First-principles data

Task: estimate the ωB97X-D3(BJ) result for the exit-channel complex of the gas-phase Ga(CH3)3 + Si2Cl6 → Ga(SiCl3)(CH3)2 + SiCl3CH3 silylation (2S+1 = 1).
Answer: interatomic distance R(Ga-C) for the bond cleaved during the reaction 3.91 Å, Mayer bond order of the reaction's scissile Ga–C bond 0.00, length of the Si-Si bond cleaved in the reaction 4.56 Å, Mayer index for the Si–Si bond that undergoes scission 0.00, Ga–Si distance (bond formed in the reaction) 2.41 Å and MBO(Ga–Si) for the bond formed during the reaction 0.84

Task: estimate the r2SCAN with half a core hole result for an O atom (neighbours In at 2.04 Å (which has 5 O), In at 2.07 Å (5 O), In at 2.10 Å (5 O)) in amorphous indium gallium zinc oxide with an atomic ratio of In:Ga:Zn = 10:1:1 (defect-free, melt-quenched sample 4, broadened by 1 eV, energy scale aligned to the experimental peak of ZnO) (remark: such values missed their lab check; a learned potential made the glass).
Answer: photon energy at which the O K-edge absorption cross section first reaches 0.25 Mb 531.22 eV, O K-edge absorption centroid position in the 528–548 eV window 538.33 eV, X-ray absorption peak energy E_p (O K edge, 1st of 4 peaks) 533.5 eV, O K-edge absorption peak energy (2nd of 4 peaks) 536.2 eV, O K-edge XAS peak energy E_peak (3rd of 4) 543.1 eV and photon energy of the 4th of 4 absorption maxima at the oxygen K edge 547.1 eV

Task: estimate the binary-encounter-Bethe (BEB) theory on G0W0 levels//ωB97X-D3(BJ) result for gaseous SiHMe2Cl (name: chlorodimethylsilane) (remark: not checked against measurements).
Answer: total electron impact ionisation cross-section at 100 eV 12.7 Å², total electron impact ionisation cross-section at 200 eV 9.77 Å², total electron impact ionisation cross-section at 500 eV 5.57 Å² and total electron impact ionisation cross-section at 1000 eV 3.33 Å²

Q: What does HSE06 on r2SCAN geometries give for an O atom (bonded to 2 Ga and 1 Zn; 3.83 Å from the defect) at interstitial H (charge -1; as a hydroxyl; nearest metals Ga at 2.4 Å, Ga at 2.5 Å, Ga at 2.6 Å, Ga at 3.1 Å and Ga at 3.2 Å) in gallium zinc oxide (amorphous, 5 Ga per 1 Zn) (remark: such values missed their lab check; a learned potential made the glass; metals trap two of the electrons; includes a lasting rearrangement of the glass)?
A: The nuclear quadrupole coupling constant C_Q of ¹⁷O is 5.94 MHz.

Q: What does r2SCAN+rVV10//rev-vdW-DF2 give for NH2NH adsorbed on Ru(10-15) already carrying 8.9 NH adsorbates per square nanometre (cell cross-section 1.35 nm^2) (remark: the same calculation in rev-vdW-DF2 missed its lab check on clean surfaces)?
A: The formation energy referenced to gas-phase NH3 and H2 is 1.19 eV and the shift in adsorption energy vs. the clean surface (positive if weaker) is 1.25 eV.

Q: What does HSE06 on r2SCAN geometries give for tin-doped AlP (F-43m) with a dopant concentration of 7.6×10²⁰ atoms/cm³ (3.12% of the aluminum replaced) (neutral dopants on a regular lattice, r2SCAN cell of the dopant-free crystal, SOC off) (remark: not checked against measurements)?
A: The Fermi level position above the CBM (pristine host, same electron density, compensating jellium) is 0.369 eV.

Q: What does ωB97M-V/SMD//B3LYP-D4 give for the aqueous oxidation of the Si-Ge bond of SiH2(GeH3)-GeH3 (a cluster model of SiGe) by H2O2 (4 further explicit waters, etchant at 1 mol/L, an alternative to the lowest path found, multistep oxidation) (remark: this method missed its lab check; ωB97M-V's barriers for Ge and SiGe are far above those from measured etch rates)?
A: The Gibbs energy of activation at 25 °C taken as the largest increase from the reactants or any preceding minimum is 136.5 kJ/mol.

Task: estimate the r2SCAN with a full core hole result for a hydroxyl's O at interstitial H (charge +1) in amorphous InGaZnO4 of low density (5.24 g/cm³) (remark: such values missed their lab check; a learned potential made the glass; some sites aren't minima in HSE06; some sites include a lasting rearrangement of the glass).
Answer: mean O K-edge threshold shift with respect to the defect-free structure at the same site, 3 sites bonded to 1 In, 1 Ga and 1 Zn 1.90 eV, mean change in the O K-edge absorption threshold of each atom on introducing the defect, over the 3 O atoms bonded to 3 Zn 2.02 eV, change in centroid energy of an atom's O K-edge absorption on introducing the defect, average of 36 sites 0.84 eV, defect-induced shift of the O K-edge XAS centroid for the same atom (lowest of 36 sites) 0.46 eV and O K-edge absorption centroid shift relative to the same atom without the defect, maximum over 36 sites 1.42 eV